Computed values

Crystal	Case	Method	Calculated E$_g$ [eV]
VMo2	(010) film, about 11 Å thick ({110} on the underlying cubic axes), with Cr for the outermost V	PBEsol	0.00